compound	functional	remark	result
coherently strained Cu on W(110)	rev-vdW-DF2	the same calculation in r2SCAN+rVV10 missed its lab check on wetting	per-atom energy of deposited monolayer 1 relative to the unstrained bulk metal (negative if the film wets the substrate) -0.30 eV; per-atom energy of added monolayer 2 with the unstrained bulk metal as zero 0.07 eV; per-atom energy of added monolayer 3 with the unstrained bulk metal as zero 0.17 eV; Δγ = (EML/sub − E_sub − N E_bulk)/A -0.69 J/m^2; adsorption energy per atom of the first monolayer, free-atom reference (positive = exothermic) 3.90 eV; ΔE_bury per atom (first ML beneath one substrate layer) 1.35 eV
coherently strained Rh on Ni(110)	PBEsol	the same calculation in r2SCAN+rVV10 missed its lab check on wetting; the program warned about an electronic state	per-atom energy of deposited monolayer 1 relative to the unstrained bulk metal (negative if the film wets the substrate) 0.24 eV; Δγ = (EML/sub − E_sub − N E_bulk)/A 0.45 J/m^2; adsorption energy per atom of the first monolayer, free-atom reference (positive = exothermic) 6.44 eV